AlB2-type TbB2; DFT (r2SCAN); stiffness matrix element C11 355 GPa; stiffness matrix element C12 50.9 GPa; stiffness matrix element C13 86.9 GPa; stiffness matrix element C33 356 GPa; stiffness matrix element C44 168 GPa
Ag4 Au1 Mg1 (C2/m); DFT (r2SCAN); stiffness matrix element C44 43.7 GPa; stiffness matrix element C55 28.0 GPa; stiffness matrix element C66 46.1 GPa; stiffness matrix element C15 14.6 GPa; stiffness matrix element C25 -1.7 GPa; stiffness matrix element C35 -17.9 GPa
Ir7 Si6 Zr4 (Im-3m); DFT (r2SCAN); stiffness matrix element C11 356 GPa; stiffness matrix element C12 162 GPa; stiffness matrix element C44 134 GPa
Br2 Cl4 Tl2 V1 (C2/m); r2SCAN+U+rVV10; stiffness matrix element C46 0.5 GPa
CaLa2CoO6 (P21/c); r2SCAN+U; stiffness matrix element C44 67.4 GPa; stiffness matrix element C55 57.0 GPa; stiffness matrix element C66 79.1 GPa; stiffness matrix element C15 -4.6 GPa; stiffness matrix element C25 10.4 GPa; stiffness matrix element C35 -17.2 GPa
Au2 Ca1 In2 (P21/m); DFT (r2SCAN); stiffness matrix element C46 -1.9 GPa
Bi2 Mg2 Zn1 (Ibam); r2SCAN+rVV10; stiffness matrix element C11 64.7 GPa; stiffness matrix element C12 24.9 GPa; stiffness matrix element C13 36.9 GPa; stiffness matrix element C22 64.8 GPa; stiffness matrix element C23 46.3 GPa; stiffness matrix element C33 62.9 GPa
Ga1 Lu5 S9 (P-1); DFT (r2SCAN); stiffness matrix element C45 -1.9 GPa; stiffness matrix element C46 2.0 GPa; stiffness matrix element C56 -0.3 GPa
Ba12 Pt5 Rh1 (C2/m); r2SCAN+rVV10; stiffness matrix element C11 36.9 GPa; stiffness matrix element C12 12.9 GPa; stiffness matrix element C13 8.5 GPa; stiffness matrix element C22 36.8 GPa; stiffness matrix element C23 8.4 GPa; stiffness matrix element C33 16.9 GPa
As2 Ba1 Ga2 (P21/c); r2SCAN+rVV10; stiffness matrix element C11 79.0 GPa; stiffness matrix element C12 18.1 GPa; stiffness matrix element C13 38.5 GPa; stiffness matrix element C22 70.4 GPa; stiffness matrix element C23 35.6 GPa; stiffness matrix element C33 82.9 GPa
Al1 Pd2 Sc3 (P4/mmm); DFT (r2SCAN); stiffness matrix element C11 144 GPa; stiffness matrix element C12 78.7 GPa; stiffness matrix element C13 95.1 GPa; stiffness matrix element C33 88.5 GPa; stiffness matrix element C44 55.1 GPa; stiffness matrix element C66 57.5 GPa
C7H14O6 (C2); r2SCAN+rVV10; stiffness matrix element C44 4.9 GPa; stiffness matrix element C55 11.1 GPa; stiffness matrix element C66 9.1 GPa; stiffness matrix element C15 -0.3 GPa; stiffness matrix element C25 4.0 GPa; stiffness matrix element C35 -2.0 GPa
Ba3Zn2Sb2As2 (C2/m); r2SCAN+rVV10; stiffness matrix element C11 72.5 GPa; stiffness matrix element C12 26.2 GPa; stiffness matrix element C13 19.7 GPa; stiffness matrix element C22 56.8 GPa; stiffness matrix element C23 33.6 GPa; stiffness matrix element C33 76.7 GPa
La1 Mg8 Zn4 (I4/mmm); DFT (r2SCAN); stiffness matrix element C11 119 GPa; stiffness matrix element C12 16.6 GPa; stiffness matrix element C13 24.1 GPa; stiffness matrix element C33 95.9 GPa; stiffness matrix element C44 35.7 GPa; stiffness matrix element C66 40.5 GPa
Sr2Pt7GaP3 (I-4m2); DFT (r2SCAN); stiffness matrix element C11 210 GPa; stiffness matrix element C12 120 GPa; stiffness matrix element C13 129 GPa; stiffness matrix element C33 227 GPa; stiffness matrix element C44 70.1 GPa; stiffness matrix element C66 18.4 GPa
Al3 Fe1 (P42/mnm); DFT (r2SCAN); stiffness matrix element C11 241 GPa; stiffness matrix element C12 61.1 GPa; stiffness matrix element C13 89.4 GPa; stiffness matrix element C33 146 GPa; stiffness matrix element C44 107 GPa; stiffness matrix element C66 101 GPa